DFT results

CsKAgSbCl6 (F-43m) | r²SCAN (remark: doubtful: it includes the strain energy of another functional's geometry) | ΔE_mix vs. Fm-3m Cs2AgSbCl6 and Fm-3m K2AgSbCl6: 0.792 meV per atom